Simulation summary

| formula | system | theory | remark | Mo–O distance between the reacting atoms in the transition state [Å] | Mo–C distance between the reacting atoms in the transition state [Å] |
|---|---|---|---|---|---|
| a-Al2O3 with a surface OH coverage of 7.2 per nm² | reaction [CH3O3S]* + Mo(CO)6 → [CH3O3S]Mo(CO)5* + CO at a full inhibitor layer of methanesulfonic acid (bound by MeSO3H + OH* → CH3SO3* + H2O; 3.6 per nm²), less one molecule per cell,, 1.11 nm² cell | r2SCAN+rVV10 | one patch of a glass that a learned potential made; the slab has a lower form | 2.75 | 2.89 |
| a-SiO2 with a surface OH coverage of 4.1 per nm² | reaction [C2F3O2]* + Mo(CO)6 → [C2F3O2]Mo(CO)5* + CO at a full inhibitor layer of CF3COOH (bound by CF3COOH + OH* → C2O2F3* + H2O; 3.4 per nm²), 1.45 nm² cell | r2SCAN+rVV10 | an unconfirmed saddle; one patch of a glass that a learned potential made; the slab has a lower form | 2.64 | 3.08 |